Calculated properties

Task: estimate the RPBE ΔSCF on r2SCAN+rVV10 geometries result for an S atom (bonded to 3 O and C) of intact adsorbed MeSO3H on clean Co(0001) surface (adsorbate coverage of 1.19 per nm²) (remark: not checked against measurements; at best metastable, as a reacted form is lower).
Answer: core-level S 2p3/2 binding-energy shift (relative to S bonded to 3 O and C in gaseous MeSO3H, after adding the adsorbate-free surface's work function) -1.46 eV